Calculated properties

According to SevenNet-0 (machine-learned potential), a neutral zinc vacancy defect in hexagonal Zn₂In₃ [No. 194] (30-atom supercell, Zn-rich conditions) has a formation energy of 0.18 eV.
According to r2SCAN meta-GGA, a neutral C interstitial in IrCu7 [Fm-3m] (32-atom cell, Cu-rich) has a formation energy of 1.52 eV.
According to DFT (PBEsol), a neutral zinc vacancy defect in trigonal ZnTiF₆ [No. 163] (vs. pure elements, 48 atoms/cell) has a formation energy of 8.86 eV.
At the r²SCAN+D3(BJ) level, neutral oxygen in an interstitial position in orthorhombic In₂Ga₂P₃As [No. 42] (vs. pure elements, 32 atoms/cell) (remark: doubtful: it includes the strain energy of another functional's geometry) shows a formation energy of -1.67 eV.
According to DFT (PBEsol), a neutral gallium antisite on the chromium site in orthorhombic MgCrGaS₄ [No. 74] (vs. pure elements, 28 atoms/cell) has a formation energy of 0.26 eV.
According to r2SCAN meta-GGA, a neutral nitrogen vacancy defect in rhombohedral Ca₂N [No. 166] (36-atom supercell, N-rich conditions) has a formation energy of 2.77 eV.
At the r2SCAN meta-GGA level, a neutral calcium antisite on the aluminum site (next to 10 Al) in triclinic CaRhAl₁₁ [No. 2] (vs. pure elements, 26 atoms/cell) shows a formation energy of 1.52 eV.
At the rVV10 level, a neutral sulfur antisite on the selenium site in trigonal GaAlSeS [No. 156] (vs. pure elements, 36 atoms/cell) shows a formation energy of -0.44 eV.
According to DFT (PBEsol), a neutral H interstitial in Ti2Pt2Pd [P4/mbm] (30-atom cell, from the pure elements) has a formation energy of -0.12 eV.
At the MACE-MPA-0 (machine-learned potential) level, a neutral titanium antisite on the antimony site in tetragonal TiCu₂Sb [No. 123] (vs. pure elements, 32 atoms/cell) shows a formation energy of 0.72 eV.
At the HSE06 hybrid DFT level, a neutral indium antisite on the copper site in tetragonal YCuIn₅ [No. 123] (vs. pure elements, 28 atoms/cell) (remark: doubtful: it includes the strain energy of another functional's geometry) shows a formation energy of 1.19 eV.
At the r²SCAN+D4 level, neutral oxygen in an interstitial position in rhombohedral In₂Ga₂S₃Se [No. 160] (vs. pure elements, 32 atoms/cell) shows a formation energy of -0.12 eV.
According to r²SCAN+D4, a neutral arsenic antisite on the antimony site (site 2 of 3) in monoclinic InGa₅AsSb₅ [No. 3] (vs. pure elements, 24 atoms/cell) has a formation energy of -0.18 eV.
According to PET-OMat-S (machine-learned potential), a neutral magnesium vacancy defect (site 2 of 2) in monoclinic SrMg₆In₆ [No. 12] (vs. pure elements, 26 atoms/cell) has a formation energy of 0.55 eV.
At the r2SCAN meta-GGA level, a neutral arsenic antisite on the rhodium site (4-fold site) in hexagonal MnRh₆SiAs₃ [No. 187] (vs. pure elements, 33 atoms/cell) shows a formation energy of 3.33 eV.
According to HSE06 hybrid DFT, a neutral tungsten antisite on the chromium site in orthorhombic WCrB [No. 71] (vs. pure elements, 30 atoms/cell) (remark: doubtful: it includes the strain energy of another functional's geometry) has a formation energy of -0.01 eV.